Simulation summary

optB88-vdW gives Ti6Nb2PdPt3 in I4mm (remark: doubtful: it includes the strain energy of another functional's geometry) a formation energy from the elements of -0.59 eV per atom.
PET-OMat-S (machine-learned potential) gives TaIn3 in I4/mmm a formation energy from the elements of 0.24 eV per atom.
LDA gives ordered Hf0.2Ti0.8S0.8Se1.2 in P3m1 (remark: doubtful: it includes the strain energy of another functional's geometry) a formation energy from the elements of -1.28 eV per atom.
mBEEF predicts that ScInS2 in P63/mmc (remark: doubtful: it includes the strain energy of another functional's geometry) has a formation energy from the elements of -1.42 eV per atom.
WC predicts that RbVBr3 in P63/mmc (remark: not the ground state; doubtful: it includes the strain energy of another functional's geometry) has a formation energy from the elements of -1.33 eV per atom.
optB86b-vdW gives MnCoNi10 in C2/m (remark: doubtful: it includes the strain energy of another functional's geometry) a formation energy from the elements of -0.03 eV per atom.
r2SCAN predicts that ordered Cd0.4Hg0.6S0.2Se0.2Te0.6 in Cm has a formation energy from the elements of -0.38 eV per atom.
PBEsol predicts that Cd2PdPtH8 in C2/m has a formation energy from the elements of 0.04 eV per atom.
PBEsol+D3(BJ) predicts that BaGa2 in Fd-3m has a formation energy from the elements of -0.50 eV per atom.
PBEsol gives Cu4TiTeS3 in Cm a formation energy from the elements of -0.54 eV per atom.
r2SCAN gives ordered Ga0.5Al0.5Bi in I-42d a formation energy from the elements of -0.01 eV per atom.
r²SCAN+rVV10 gives InCuSn in F-43m a formation energy from the elements of -0.03 eV per atom.
PBEsol predicts that Y2PdZnO6 in R-3 has a formation energy from the elements of -2.22 eV per atom.
r2SCAN predicts that TaPt in P4/mmm has a formation energy from the elements of -0.69 eV per atom.
PBEsol predicts that LaY3Se4 in Pm-3m has a formation energy from the elements of -1.87 eV per atom.
PBEsol gives K2AgIrH6 in P-3m1 a formation energy from the elements of -0.31 eV per atom.
r²SCAN+rVV10 predicts that V2CoSi2 in Immm has a formation energy from the elements of -0.47 eV per atom.
LDA gives AlTe in R-3m a formation energy from the elements of -0.32 eV per atom.
PET-OMAD-S (machine-learned potential) gives CaCuAgIn in F-43m a formation energy from the elements of -0.20 eV per atom.
r2SCAN predicts that defect chalcopyrite CdGa2Te4 in I-4 has a formation energy from the elements of -0.47 eV per atom.
optB86b-vdW predicts that NbV3C4 in Pmm2 (remark: doubtful: it includes the strain energy of another functional's geometry) has a formation energy from the elements of 0.06 eV per atom.
r2SCAN gives MgScRh in I4mm a formation energy from the elements of -0.63 eV per atom.
PBEsol predicts that B3P2Sb in P-4m2 has a formation energy from the elements of -0.06 eV per atom.
PBEsol gives ordered Hg0.4Mg0.6S0.8Se0.2 in R3m a formation energy from the elements of -0.91 eV per atom.